{"compound": "KCoMnAs2", "space_group": "I-4m2", "system": "(100) surface, 5.7 Å film", "method": "PBEsol", "electronic density of states near the Fermi level (within about 0.2 eV) [states/eV per atom]": 0.504, "largest atomic spin magnetic moment [Bohr magnetons]": 2.965}
{"compound": "delta-Al3Ni2(10-10) surface", "system": "t_film = 10.5 Å", "method": "LDA", "electronic density of states near the Fermi level (within about 0.2 eV) [states/eV per atom]": 0.431}